Calculated properties

monoclinic Hf2ZrS2Se4 in C2/m, monoclinic / r2SCAN+D3(BJ) / formation energy: -1.67 eV per atom
monoclinic ScCl2Br in C2/m, monoclinic / MS0 (remark: doubtful: it includes the strain energy of another functional's geometry) / formation energy: -2.20 eV per atom
trigonal Pd9CdIn2 in P-3m1, trigonal / DFT (LDA) / formation energy: -0.38 eV per atom
monoclinic Cs2PuBrCl5 in Cm, monoclinic / PET-OMat-S (machine-learned potential) / formation energy: -2.09 eV per atom
tetragonal AgNiGaAl in P4mm, tetragonal / SevenNet-l3i5 (machine-learned potential) / formation energy: -0.32 eV per atom
cubic TiNi4Cu in F-43m, cubic / DFT (LDA) / formation energy: -0.28 eV per atom
cubic CrAg3Se4 in P-43m, cubic / DFT (LDA) (remark: doubtful) / formation energy: -0.02 eV per atom
SrAl2O4 in P21/m / vdW-DF / formation energy: -3.30 eV per atom; vs experimental value: SrAl2O4 (P21): formation enthalpy -2338.9 kJ/mol (298 K)
tetragonal BaMg2PtAu in I4mm, tetragonal / rVV10 / formation energy: -0.76 eV per atom
NaNbO2 in R3m / RPA@r2SCAN / formation energy: -2.40 eV per atom
CsRbZn2Sb2 in P-3m1 / PET-OMat-S (machine-learned potential) / formation energy: -0.37 eV per atom
orthorhombic ordered K0.5Li0.5I in Cmcm, orthorhombic / DFT (LDA) / formation energy: -1.69 eV per atom
hexagonal TiHf4AlC2 in P-6m2, hexagonal / r2SCAN+SOC / formation energy: -0.66 eV per atom
rhombohedral AuIrSe2 in R-3m, rhombohedral / DFT (r2SCAN) / formation energy: -0.28 eV per atom
triclinic In2Ga2Al2Sb5As in P1, triclinic / DFT (LDA) / formation energy: -0.17 eV per atom
orthorhombic LiTiZnGa in Pmmm, orthorhombic / hybrid DFT (HSE06) / formation energy: -0.30 eV per atom
tetragonal Mn2FeAl in P4/mmm, tetragonal / AM05 / formation energy: -0.08 eV per atom
BaLa2Ir in R3m / DFT-PBEsol / formation energy: -0.39 eV per atom
orthorhombic HfNb4Mo in Amm2, orthorhombic / hybrid DFT (HSE06) / formation energy: 0.02 eV per atom
Pb3GeS4 in R-3m / DFT (r2SCAN) / formation energy: -0.53 eV per atom
hexagonal Zr3Ti3Zn2Si in P-62m, hexagonal / hybrid DFT (HSE06) / formation energy: -0.35 eV per atom
rhombohedral ordered AlAs0.625Sb0.375 in R3m, rhombohedral / optPBE-vdW (remark: doubtful: it includes the strain energy of another functional's geometry) / formation energy: -0.39 eV per atom
LaLu2Ga2 in I4/mmm / hybrid DFT (HSE06) / formation energy: -0.53 eV per atom
Li2ScRhO4 in P2/m / WC (remark: doubtful: it includes the strain energy of another functional's geometry) / formation energy: -2.18 eV per atom